| crystal | symmetry | system | method | remark | result |
|---|---|---|---|---|---|
| CeSF | P4/nmm | - | MS-PBEl | - | total magnetic moment per atom 0.33 μ_B/atom |
| Si2GeSn | P-3m1 | Bi substituting for Ge, 1 in 8 | vdW-DF3-opt1 | doubtful: it includes the strain energy of another functional's geometry | energy of substitution 1.13 eV |
| LaLuO3 | P63/mmc | - | SevenNet-l3i5 (machine-learned potential) | - | elastic constant C44 63.76 GPa; ν_VRH 0.305; polycrystalline longitudinal sound velocity 5.224 km s⁻¹; polycrystalline transverse sound velocity 2.767 km s⁻¹; elastic Debye temperature θD 363.8 K |
| Hf2Ti2Mn3Ir | Pmmm | - | PBEsol+DMFT | - | largest persistent d-electron local moment in the paramagnet 0.484 μB; maximum instantaneous local moment of a d shell 1.942 μB; effective mass enhancement 1.420 |